compound & symmetry & theory & calculated band gap [eV] \\
\hline
behierite (TaBO₄) & - & HSE06 & 5.25 \\
Sc3WRe5 & R-3m & PBEsol & 0.00 \\
cubic ordered Mg₀.₂₅Cd₀.₇₅Se & P4̄3m, cubic & r2SCAN+rVV10 & 1.55 \\
tetragonal Mg₁₄PbCaTe₁₆ & P4̄m2, tetragonal & G0W0 with spin-orbit coupling & 2.33 \\
tetragonal TaSnGaBa₂ON₂ & P4/nmm, tetragonal & r2SCAN & 0.00 \\
triclinic W₈Sb₁₆O₄₇S & P1, triclinic & r2SCANh & 2.01 \\
monoclinic NbTiYO₆ & P2₁/c, monoclinic & HSE06 & 4.95 \\
Ta3C & R-3m & r2SCAN & 0.00 \\